Computed values

Within TM, cubic LiAlC (#216) is found to have a computed minimum vertical band gap of 3.347 eV. orthorhombic Au3Li (#69) was studied in r²SCAN, where its cell parameter a equals 5.613 Å, its lattice parameter b equals 5.610 Å, its D_calc equals 15.12 g/cm³, its mean NN distance equals 2.805 Å and its average distance from Li to its 12 nearest neighbors equals 2.854 Å. trigonal WV3N4 (#156) was studied in HSE (remark: without LO-TO splitting), where its highest phonon wavenumber at q = 0 (without LO–TO splitting) equals 807 1/cm. CaNi2Si (P63/mmc) was studied in AM05, where its N(E) within ~0.2 eV of EF equals 0.559 states/eV per atom. cubic Rb2LiAlF6 (#225) was studied in N12, where its atomic volume equals 13.0 Å3/atom. orthorhombic ordered PbSi0.5Ge1.5 (#44) was studied in r²SCAN, where its D_calc equals 6.516 g/cm³, its mean NN distance equals 2.547 Å, its cell parameter a equals 4.089 Å, its lattice parameter b equals 4.321 Å, its lattice parameter c equals 19.05 Å and its mean bond length between the Pb site and its 4 nearest neighbours equals 2.837 Å. Within GGA-PBEsol, monoclinic Ta3Nb3As3Sb2P (#5) is found to have a min. optical phonon freq. at Γ (imag. as negative) of 81.69 1/cm. orthorhombic CdZn2Se2Te (#36) was studied in GGA-PBEsol, where its CBM effective mass equals 0.08 m_e. Within r²SCAN+D3(BJ)-ATM, cubic Fr2NaGaCl6 (#225) (remark: doubtful) is found to have an orientationally averaged effective hole mass (harmonic average) of 1.871 m_e. rhombohedral CaLuTeSe (#160) was studied in HSE03, where its computed band-gap energy equals 0.00 eV. Pb4CdS5 (I4) was studied in GGA-PBEsol, where its min. optical phonon freq. at Γ (imag. as negative) equals 47.51 1/cm. BeCd3S2Se2 (R3m) (+0.5% biaxial strain in the (10-10) plane) was studied in evGW0@r²SCAN, where its computed minimum vertical band gap equals 1.942 eV. tetragonal LaInAl2N4 (#82) was studied in GGA-PBEsol, where its CBM effective mass equals 0.22 m_e. Within PET-MAD-S 1.6 (machine-learned potential), Mo3Rh5 (Amm2) is found to have a min. optical phonon freq. at Γ (imag. as negative) of 106.0 1/cm. Within TPSS, tetragonal Mg6InSn (#123) is found to have a ΔEf of -0.12 eV per atom. Within r²SCAN, rhombohedral InAu2Sb (#166) (remark: without LO-TO splitting) is found to have a highest phonon wavenumber at q = 0 (without LO–TO splitting) of 118 1/cm.